Simulation summary

* GdAlO3 perovskite (Pnma): DFT-HSE06 average linear thermal expansion coefficient at 300 K (HSE06, full QHA) 7.1 10⁻⁶/K, absolute ratio of negative- to positive-Grüneisen mode contributions to thermal expansion at 300 K (HSE06) 0.00 %
* Hg1 Lu2 O4 (#12), temperature: 300, grain: 20: Boltzmann equation in PET-MAD, on a structure that the potential relaxed and DFT didn't coherence fraction κC/κL at 300 K (MLIP, BTE) 6.55 %, 4-phonon scattering normalised by total scattering for heat-transporting modes at 300 K (phonon Boltzmann equation, MLFF) 7.7 %, thermal-conductivity-weighted median phonon mean free path at 300 K from the BTE with a machine-learning interatomic potential 35.7 nm, BTE-calculated a-axis lattice thermal conductivity κL at T = 300 K using a machine learning potential (MLP) 5.42 W m⁻¹ K⁻¹, κL along b at 300 K (BTE, MLIP) 4.54 W m⁻¹ K⁻¹, c-axis lattice thermal conductivity at 300 K from the Boltzmann transport equation with a machine-learned potential 4.83 W m⁻¹ K⁻¹
* Ga2BiSb (I-42d): DFT-PBEsol mean atomic volume 30 A^3/atom
* As2 K2 P1 (#69): r²SCAN+rVV10 mean atomic volume 30 A^3/atom
* Bi3SbTe6 (R3m): DFT-HSE06 ΔEf -0.2 eV atom⁻¹
* S2 Sc2 Se1 (#71), temperature: 600, carriers: electrons, doping: 19: DFT-r2SCAN input longitudinal modulus for the AMSET calculation 111 GPa
* Fe7Co2 (P-3m1), (12-33) surface: DFT-r2SCAN E_surf 2.8 J/m2
* Ca1 Hf3 N4 (#194), (0001) slab: DFT-r2SCAN E_surf 1.6 J/m2
* NiAuGe2 (P-3m1): the Boltzmann equation for a metal (on r²SCAN's electron-phonon coupling, with PBEsol's spin-orbit correction) conduction-electron mean free path at 300 K calculated with r2SCAN plus any correction for spin-orbit interaction 5.6 nm, intrinsic (phonon-limited) resistivity ρe-ph at T = 300 K (r²SCAN plus SOC correction, if any) 21.23 uOhm cm, r2SCAN resistivity of a square wire of width 8 nm at 300 K, including any spin-orbit correction 27.6 uOhm cm, τ_Drude(300 K) 6.1 fs, ratio of worst-direction to best-direction resistivity in r2SCAN, after any SOC correction 2.22, phonon-limited resistivity at 300 K along the most conductive direction (r2SCAN, with any spin-orbit correction) 17.34 uOhm cm
* B2 Ge1 V5 (#140), (103) slab: r²SCAN+rVV10 E_surf 3.4 J/m2
* O5 Sr1 V2 (#59): DFT-r2SCAN ρ_calc 4.21 g/cm3, energy relative to the most stable decomposition products 5 meV/atom, atomisation energy per atom 6.08 eV atom⁻¹
* Ge1 Hg1 Se1 (#11), (110) slab: r²SCAN+rVV10 E_surf 0.4 J/m2
* Ca4 Cd3 Pb1 (#139): DFT-r2SCAN ρ_calc 5.19 g/cm3, energy relative to the most stable decomposition products 21 meV/atom, atomisation energy per atom 2.28 eV atom⁻¹, D(EF) 0.44 per eV per atom
* Br2 I2 Nb1 (#71), (001) slab: r²SCAN+rVV10 E_surf 0.2 J/m2
* B7 Ho3 Ir1 (#63): isotropic Eliashberg theory in r²SCAN Tc (isotropic Migdal–Eliashberg) 0.0 K
* Fe1 Ir1 O6 Sr1 (#149), (11-22) slab: DFT-r2SCAN E_surf 0.8 J/m2
* Al2 Te6 Zn3 (#146): MPB, on r²SCAN with the gap of HSE06 minimum pitch between two waveguides at 532 nm 460 nm
* TlTeS (P1): HSEsol ΔEf -0.2 eV atom⁻¹
* Be1 Cd1 Ge2 P4 (#82): Boltzmann equation in the hybrid HSE06 HSE06 BTE fraction of phonon thermal conductivity arising from intermode tunneling at 300 K 0.25 %, highest-to-lowest directional ratio of lattice thermal conductivity κl at 300 K obtained by solving the BTE with HSE06 1.17, lowest principal lattice thermal conductivity (LTC) at 300 K from an HSE06 phonon BTE calculation 19.49 W m⁻¹ K⁻¹, HSE06-BTE average phonon linewidth normalized by frequency at 300 K 0.44 %, directionally averaged HSE06 κL at 300 K 21.75 W m⁻¹ K⁻¹
* NiAsO3 (P1): Boltzmann equation in r²SCAN+U (remark: without scattering by spins) ratio of κph along the most conductive direction to that along the least conductive (300 K, Boltzmann equation, r²SCAN+U) 2.26, κ_lat along the lowest-conductivity axis (T = 300 K, BTE, r²SCAN+U) 4.02 W m⁻¹ K⁻¹, κl,avg at T = 300 K from r²SCAN+U 6.60 W m⁻¹ K⁻¹
* Ir2 O6 Sr1 (#162), (2-1-14) slab: DFT-r2SCAN E_surf 0.9 J/m2
* Ge1 In2 N4 Zn1 (#7), temperature: 300: Boltzmann equation in r²SCAN average lattice thermal conductivity at 300 K from the Boltzmann transport equation with r2SCAN 36.53 W m⁻¹ K⁻¹, lowest directional κL at 300 K (r2SCAN, phonon BTE) 32.75 W m⁻¹ K⁻¹, κL anisotropy (max/min) at 300 K from the r²SCAN phonon BTE 1.22, mean relative spectral width of the phonon modes at 300 K from Boltzmann transport theory at the r²SCAN level 0.42 %, coherence fraction κC/(κP + κC) at 300 K from r2SCAN BTE calculations 0.31 %
* thortveitite-type YDS, (110) slab: DFT-r2SCAN E_surf 1.1 J/m2
* As2 F2 O8 Sr1 V2 (#1): r²SCAN+U ΔEf -2.4 eV atom⁻¹
* Nb1 P1 Se1 (#71): DFT-PBEsol modulus of elasticity in shear 82 GPa, modulus of elasticity in tension 207 GPa
* Be1 Cu2 Ge1 Te4 (#82): AMSET without the carriers' screening of phonons (r²SCAN's bands fitted to HSE06's, with spin-orbit coupling) n-type Seebeck coefficient S (10¹⁹ cm⁻³, 900 K, AMSET) -319 uV/K, inverse electron lifetime due to polar phonons in the impurity-free crystal at 900 K 22.0 per ps, n-type power factor anisotropy at 900 K (AMSET, best-axis peak over worst-axis value at the same doping) 1.2
* Ag1 Ba2 In1 O4 (#123): AMSET without the carriers' screening of phonons (r²SCAN's bands fitted to HSE06's, with spin-orbit coupling) μp at 600 K from AMSET 5 cm2/V·s, AMSET-calculated p-type power factor maximized over carrier concentration at 600 K 2.2 μW/(cm K²), Seebeck coefficient calculated with AMSET at 600 K and a hole concentration of 10¹⁹ cm⁻³ 357 uV/K, maximum p-type thermoelectric figure of merit at 600 K (assumed κL) 0.12, AMSET-calculated p-type mobility at 600 K along the axis with the second-highest mobility 8 cm2/V·s, inverse hole lifetime due to polar phonons in the impurity-free crystal at 600 K 487.3 per ps
* Os1 Ta1 Zr1 (#74): DFT-r2SCAN ρ_calc 13.90 g/cm3, energy relative to the most stable decomposition products 12 meV/atom, atomisation energy per atom 7.71 eV atom⁻¹, D(EF) 0.73 per eV per atom
* Be1 Cd3 Te4 (#215): DFT-HSE06 calculated energy band gap 2.1 eV
* Hf2 Mo1 O6 (#2): r²SCAN+U phonon mean free path at 50% cumulative lattice thermal conductivity at 300 K (BTE, r2SCAN+U) 73.8 nm, Γ_4ph/Γ_total of heat-carrying phonons at 300 K (r2SCAN+U, BTE) 2.3 %
* As1 Dy1 Te1 (#62): DFT-r2SCAN (remark: 4f levels left out) calculated Kane parameter Ep for the transition across the lowest direct bandgap 1.37 eV
* Ga4 Hg1 Sb4 Te1 (#8), temperature: 300: r²SCAN+rVV10 κL along c at 300 K (r2SCAN-BTE) 2.42 W m⁻¹ K⁻¹